amorphous Ga-Zn oxide (Ga:Zn = 2:1), Ga atom (bonded to 4 O; 3.50 Å from the defect) at interstitial H (charge +1; as a hydroxyl; nearest metals Zn at 2.4 Å, Ga at 2.4 Å, Ga at 2.6 Å, Zn at 2.6 Å and Ga at 2.8 Å) | HSE06 on r2SCAN geometries (remark: such values missed their lab check; a learned potential made the glass; includes a lasting rearrangement of the glass) | nuclear quadrupole coupling constant C_Q of ⁷¹Ga: 16.7 MHz